* low-density amorphous InGaZnO₄ (4.75 g/cm³), Zn atom (bonded to 4 O at 1.90 to 2.06 Å), melt-quench model no. 4, without defects: r2SCAN with semicore states (remark: such values missed their lab check; a learned potential made the glass) zinc-67 quadrupolar coupling C_Q 36.5 MHz